Simulation summary

When an O atom (bonded to 2 Ga and 1 Zn; 3.05 Å from the defect) at interstitial H (charge -1; as H on metal; nearest metals Zn at 1.7 Å, Zn at 1.8 Å, Zn at 3.5 Å, Ga at 3.6 Å and In at 3.7 Å) in low-density a-InGaZnO4 (ρ = 5.24 g/cm³) is calculated with LAK on r2SCAN geometries (remark: such values missed their lab check; a learned potential made the glass; usually not the lowest form at this charge; includes a lasting rearrangement of the glass), the ¹⁷O NMR quadrupolar coupling parameter C_Q is 3.59 MHz.